Calculated properties

beta-silicon nitride, point defect C_Si, charge -2, atom: C with 3 N at 1.51 to 1.53 Å and 1 Si at 1.94 Å, part of the defect; r²SCAN ΔSCF (remark: such values missed their lab check); C 1s core-level binding energy shift relative to substitutional C on the Si site in charge state 0 -4.53 eV; C 1s initial-state CLS vs. C_Si (q = 0) -4.50 eV; final-state contribution to the C 1s core-level shift relative to C on the Si site in charge state 0 -0.03 eV
GaAs (F-43m) with Te on 3.7% of the As sites (8.1×10²⁰ cm⁻³), periodic array of neutral dopants, at the undoped r2SCAN lattice, no spin-orbit coupling; DFT (r2SCAN) (remark: not checked against measurements); doping-induced valence band edge shift (aligned at the host cores) -0.062 eV; retained spectral weight at the valence band maximum (VBM) 99 %; projection of the VBM state onto Te 3.2 %; change in CBM energy due to doping, with the host atom cores as reference -0.027 eV; spectral weight PKm(k) of the conduction band edge state 98 %; Te character of the CBM 0.9 %
a-InGaZnO (In:Ga:Zn = 2:2:1), Zn atom (bonded to 4 O; 3.46 Å from the defect) at interstitial H (charge -1; as H on metal; nearest metals Zn at 1.7 Å, Ga at 1.7 Å, Ga at 3.1 Å, Ga at 3.4 Å and Zn at 3.5 Å); LAK on r²SCAN geometries (remark: such values missed their lab check; a learned potential made the glass; usually not the lowest form at this charge); ⁶⁷Zn quadrupole coupling C_Q (eQV_zz/h) 32.0 MHz
α-quartz silica, Mg_Si-V_O associate, charge +1, spin 1/2, about C1 symmetry, nucleus: O with 1 Si at 1.67 Å and 1 Mg at 1.96 Å, with the most spin; hybrid DFT (HSE06) (remark: HSE06, which gave the structure, may spread the hole too far); principal component of A(¹⁷O) with the smallest absolute value 80.1 MHz; ¹⁷O HFC principal value Aii (second largest in magnitude) 81.3 MHz; ¹⁷O HFC principal value Aii (greatest in magnitude) -296 MHz; core-polarisation term of the isotropic ¹⁷O HFCC 105 MHz
bilayer of a-Al2O3 on top of a-InGaZnO4, O atom (bonded to 2 Ga at 1.78 to 1.93 Å and 1 Al at 1.92 Å; 2.7 Å from the defect's centre; 0.7 Å into the amorphous InGaZnO4 from the interface) at an O vacancy with added F (charge +1; 2.3 Å into the amorphous InGaZnO4 from the interface) in a stack; hybrid DFT (HSE06) (remark: one small model of the interface); O IAO charge (ground state) -0.81 e
amorphous Si2N2O with 1.7 NH2, 3.4 OH and 3.4 NH per nm², etch step (*NH)(*O)SiF2 + HF(g) → (*O)SiF3···*NH2 (HF adding across the Si-N back bond; once the site has reacted with 1 HF), at the Si that starts bonded to F at 1.58, F at 1.60, O at 1.62 and N at 1.68 Å, 1.18 nm² cell; HSE06-D3(BJ)//r²SCAN+rVV10 (remark: not checked against measurements; one patch of a glass that a learned potential made; one site of one small amorphous model; the surface is metastable, as it has a lower form); adsorption energy E_ads before reaction (negative = exothermic) -0.73 eV; reaction energy E_rxn of product formation at the best site located, referenced to infinitely separated reactants -0.41 eV
surface reaction NH3_ads + O_ads → NH2_ads + OH_ads on Si-terminated NbSi2(10-12); RPBE//rev-vdW-DF2 (remark: the surface itself rearranges; the barrier may be too low, as DFT didn't follow the whole path); ΔE‡ from the separately adsorbed reactants 0.70 eV
antiparallel HfS2 homobilayer with the stacking sequence AbC AcB, under -4% biaxial strain, stacking listed bottom to top, anions in uppercase; optB86b-vdW (remark: not checked against measurements; sensitive to the choice of valence shells); vertical distance between the nearest atomic planes of adjacent layers 3.013 Å
amorphous InGaZnO4 quenched at 270 K/ps, O atom (bonded to 2 In, 1 Ga and 1 Zn; 3.73 Å from the defect) at interstitial H (charge +1; as a hydroxyl; nearest metals Ga at 2.3 Å, Zn at 2.5 Å, Zn at 2.6 Å, Ga at 2.6 Å and Zn at 2.8 Å); DFT (r2SCAN) (remark: such values missed their lab check; a learned potential made the glass; includes a lasting rearrangement of the glass); ¹⁷O C_Q 2.97 MHz; electric-field-gradient (EFG) asymmetry η 0.56
solid In2(tmeda)(Me)6, molecular crystal, space group P21/c, Z = 2 in the primitive cell, hypothetical structure based on the Ga analogue; PBE0-D4//rev-vdW-DF2 (remark: the same calculation in rev-vdW-DF2 missed its lab check on differences between like compounds; the real compound may be bridged, and far less volatile); vibrationless sublimation energy Δ_subE at 0 K 108.6 kJ mol⁻¹; ΔH_subl at T = 298 K 101.9 kJ mol⁻¹; static sublimation energy (D4 dispersion term only) 114.7 kJ mol⁻¹
polar orthorhombic (Pca21) Hf0.5Zr0.5O2 with La on 12.5% of the cation sites, Ti on 6.25% of the cation sites and compensating vacancies on 3.12% of the O sites, stress-free, one quasi-random Hf13Zr13La4Ti2O62 cell, lowest unconstrained path found for polarization reversal in 32 formula units; HSE06 on r²SCAN+rVV10 geometries; calculated bandgap energy (at the transition state) 4.45 eV
clean W(110), full inhibitor layer of HCOOH (bound by HCOOH → CHO2* + ½ H2), 7.4 molecules per nm² in a 1.48 nm² surface cell; r²SCAN+rVV10 (remark: this method missed its lab check on layers' densities and losses; the full layer is bonded otherwise than a lone molecule); mean reaction energy per molecule -2.23 eV; ΔEr of re-attaching the weakest-held molecule -1.28 eV
polar orthorhombic HfO2 (space group 29) with cation-site Mg at 3.12% and compensating O vacancies on 1.56% of the O sublattice, film orientation (111), -2% biaxial strain, single quasi-random Hf31MgO63 supercell, lowest unconstrained path located for switching 32 formula units; DFT (PBEsol) (remark: not checked against measurements); polarization switching barrier 26.9 meV per formula unit
vapor-phase conversion of CuI into Cu(SiH2Cl)ClI via SiH2Cl2 oxidative addition; CCSD(T)//ωB97X-D3(BJ) (remark: the same calculation in ωB97M-V missed its lab check on activation energies; a large T1 diagnostic; its basis overbinds saddles with such heavy atoms, so the barrier is probably too low); H(TS) − H(separated reactants) at 298 K on the triplet (S = 1) surface 219.4 kJ mol⁻¹
otherwise H-covered diamond(001)-2×1, reaction C2H4(g) → C2H4* (addition to dangling bonds; one C atom bonds to the bare site) at a bare C atom, H on an adjacent C, 1.01 nm² surface cell; rev-vdW-DF2//r²SCAN+rVV10 (remark: not checked against measurements); E_ads before reaction (negative = bound) -0.17 eV; reaction energy ΔE, separated reactants → product -1.02 eV
an O vacancy in amorphous In-Zn oxide (In:Zn = 1:5); DD-PBE0 (remark: a learned potential made the glass; may be too deep; leaves out levels buried in the valence band; some of its traps are shallow in r2SCAN, and may ionise in a larger cell); standard deviation over sites of the occupied Kohn-Sham defect level, charge 0 0.40 eV